formula  case  functional  remark  apparent activation energy relative to the separated reactants [eV]  activation barrier from the adsorbed state [eV]
bare W(110)  reaction [C2H3O2]* + Hf(NEtMe)4 → NEtMe* + [C2H3O2]Hf(NEtMe)3* (Hf(NEtMe)4 = tetrakis(ethylmethylamido)hafnium) at a full inhibitor layer of acetic acid (bound by AcOH → C2H3O2* + ½ H2; 7.4 per nm²), 1.48 nm² cell  r²SCAN+rVV10  not checked against measurements; a surface atom is drawn up, over an unknown barrier; from a constrained structure, not a true saddle  7.57  8.25